Task: estimate the DFT-r2SCAN result for a Si vacancy with N in place of C beside it near the interface of nitrided SiO2 on the polar faces of 4H-SiC (3.2 Å into the 4H-SiC from interface 1, the Si face, (0001), of 4H-SiC against nitrided SiO2) (remark: one site in one model; the defect moves or rebonds away from this site; its rebonding leaves an atom further out short of a bond; a broken-symmetry spin state; the same calculation in HSE06 missed its lab check).
Answer: ε(+2/0) − E_VBM, 4H-SiC 0.10 eV